Simulation summary

Crystal & Space group & Case & Method & Remark & Energy of substitution [eV] \\
\hline
rhombohedral ordered Ge$_{0.375}$Si$_{0.625}$ & R3m, No. 160 & Al substituting for Ge (AlGe) (site 2 of 3), 1-in-12 replacement & PET-MAD-S 1.6 (machine-learned potential) & - & 0.5 \\
rhombohedral NiCoVSi$_{3}$ & R3m, No. 160 & Ta substituting for vanadium ($\mathrm{Ta_{V}}$), 1-in-4 replacement & PBEsol & - & 0.2 \\
rhombohedral ordered Si$_{0.5}$Sn$_{0.5}$ & R3m, No. 160 & As substituting for Sn (AsSn) (next to 4 Sn), 1-in-16 replacement & r2SCAN & doubtful: it includes the strain energy of another functional's geometry & -0.2 \\
trigonal Nb$_{2}$HfCN$_{2}$ & P$\bar{3}$m1, No. 164 & Zr substituting for Hf (ZrHf), 1-in-4 replacement & PBE & doubtful: it includes the strain energy of another functional's geometry & -0.1 \\
trigonal NbHfS$_{4}$ & P$\bar{3}$m1, No. 164 & Ta substituting for Nb (TaNb), 1-in-4 replacement & LDA & doubtful: it includes the strain energy of another functional's geometry & 0.0 \\
orthorhombic AlIn$_{2}$As$_{2}$Sb & Imm2, No. 44 & Ge substituting for In (GeIn) (next to 4 As), 1-in-10 replacement & PBE+D3(BJ) & doubtful: it includes the strain energy of another functional's geometry & 0.8 \\
monoclinic ordered GaP$_{0.5}$As$_{0.5}$ & Pm, No. 6 & S substituting for As (SAs) (site 1 of 3), 1-in-6 replacement & LDA & doubtful: it includes the strain energy of another functional's geometry & 0.1 \\
trigonal Ga$_{5}$InN$_{6}$ & P3m1, No. 156 & O substituting for N (ON) (site 1 of 6), 1-in-18 replacement & r2SCAN & - & -0.9 \\
trigonal SnTiSe$_{4}$ & P$\bar{3}$m1, No. 164 & Nb substituting for Ti (NbTi), +1% biaxial strain in the (0001) plane, 1/4 doping & LDA & doubtful: it includes the strain energy of another functional's geometry & 1.0 \\
trigonal ordered W$_{0.5}$Mo$_{0.5}$Al$_{5}$ & P312, No. 149 & Zn substituting for Al (ZnAl) (site 4 of 5), 1-in-30 replacement & PBE & - & 0.5 \\
hexagonal MoVN$_{2}$ & P$\bar{6}$m2, No. 187 & Sn substituting for Mo ($\mathrm{Sn_{Mo}}$), 1-in-8 replacement & r2SCAN+SOC & doubtful: it includes the strain energy of another functional's geometry & 4.8 \\
hexagonal MoWS$_{2}$Se$_{2}$ & P$\bar{6}$m2, No. 187 & Sc substituting for Mo (ScMo), 1-in-4 replacement & PBE+D3(BJ) & - & 0.1 \\
orthorhombic ZrHfN & Pmn2$_{1}$, No. 31 & Nb substituting for Zr (NbZr), 1-in-8 replacement & PET-MAD-S 1.6 (machine-learned potential) & - & 0.6 \\
tetragonal ordered Mg$_{0.5}$Zn$_{0.5}$O & P4/mmm, No. 123 & La substituting for Mg (LaMg), 1-in-8 replacement & PBEsol & doubtful & 1.4 \\
triclinic GeSi$_{5}$ & P$\bar{1}$, No. 2 & Sn substituting for Ge (SnGe), 1-in-4 replacement & optB88-vdW & - & 0.7 \\
GaP & R-3m & As substituting for P, under +0.75% of biaxial strain in the (0001) plane, 1 in 14 & PBE+D3 & doubtful: it includes the strain energy of another functional's geometry & 0.3 \\
hexagonal WNbSe$_{4}$ & P$\bar{6}$m2, No. 187 & As substituting for Se (AsSe) (next to 3 Nb), 1-in-16 replacement & MACE-MPA-0 (machine-learned potential) & doubtful: it includes the strain energy of another functional's geometry & 1.5 \\
monoclinic Th$_{3}$YP$_{8}$ & Pm, No. 6 & Se substituting for P (SeP) (site 7 of 8), 1-in-16 replacement & r2SCAN & - & -1.8 \\
Nb$_{2}$SC MAX phase & - & B substituting for C (BC), 1-in-8 replacement & PBE & doubtful: it includes the strain energy of another functional's geometry & -0.4 \\
ZrSeTe & P-3m1 & N substituting for Se, 1 in 8 & MACE-MPA-0 (machine-learned potential) & doubtful: it includes the strain energy of another functional's geometry & 0.3 \\
orthorhombic ordered SnS$_{0.5}$Se$_{0.5}$ & Pmn2$_{1}$, No. 31 & Br substituting for S (BrS), 1-in-8 replacement & LDA & doubtful: it includes the strain energy of another functional's geometry & 0.0 \\
HfZrN2 & P4/mmm & H substituting for N (next to 2 Hf and 4 Zr), 1 in 16 & WC & doubtful: it includes the strain energy of another functional's geometry & 3.1 \\
orthorhombic ordered Sn$_{0.5}$Si$_{0.5}$O$_{2}$ & C222$_{1}$, No. 20 & Ta substituting for Sn (TaSn), 1-in-4 replacement & PET-OMat-S (machine-learned potential) & - & -3.7 \\
Sn5SiC6 & P31m & N substituting for C (site 3 of 3), 1 in 18 & r2SCAN & - & 0.0 \\
rhombohedral Ti$_{4}$C$_{3}$ & R$\bar{3}$m, No. 166 & N substituting for C (NC) (6-fold site), 1-in-12 replacement & MACE-MPA-0 (machine-learned potential) & - & -1.3 \\
GeSb$_{2}$SeTe$_{3}$ & - & Sn substituting for Sb (SnSb) (site 2 of 2) in a sheet, +1% in-plane biaxial strain, 1 in 8 substituted & PBEsol & - & -0.2 \\
TlScS2 & P63/mmc & Cd substituting for Sc, under +1% of biaxial strain in the (0001) plane, 1 in 8 & r2SCAN & - & 5.0 \\
ScGa2AlN4 & P-42m & Co substituting for Al, 1 in 4 & PBE & - & 4.3 \\
orthorhombic ordered Hf$_{0.75}$Zr$_{0.25}$O$_{2}$ & Pmm2, No. 25 & Bi substituting for Hf (BiHf) (site 1 of 2), 1-in-6 replacement & r2SCAN & doubtful: it includes the strain energy of another functional's geometry & 8.9 \\
trigonal ordered Hf$_{0.5}$Ti$_{0.5}$S$_{2}$ & P$\bar{3}$m1, No. 164 & Sn substituting for Ti (SnTi), 1-in-4 replacement & PBEsol & doubtful: it includes the strain energy of another functional's geometry & 3.6 \\
orthorhombic W$_{3}$NbS$_{8}$ & Pmm2, No. 25 & P substituting for S (PS) (site 3 of 4), 1-in-16 replacement & LDA & doubtful: it includes the strain energy of another functional's geometry & 2.1 \\
osbornite (TiN) & - & Cl substituting for N (ClN), 1-in-16 replacement & revTPSS & doubtful: it includes the strain energy of another functional's geometry & 4.0 \\